Calculated properties

step MoO2F2* + Al* → MoO2F* + AlF* on Mo(110) with a preadsorbed Al coverage of 14.3 nm⁻², slab area 1.12 × 10⁻¹⁴ cm² per cell
functional: rev-vdW-DF2
remark: this method missed its lab check on clean surfaces' barriers; an adsorbed state may be short-lived; it may split as it lands; the path may rise further; only an estimate, as no saddle converged; further bonds break past the saddle
E_TS − E_IS, with the reactants adsorbed separately as the initial state: 0.73 eV

the reaction Ir(Cp)* + O* → Ir(cyclo[CCHCHCHCH])* + OH* on Ir(100)
functional: rev-vdW-DF2
remark: this method missed its lab check
E_TS − E_IS, with the reactants adsorbed separately as the initial state: 1.45 eV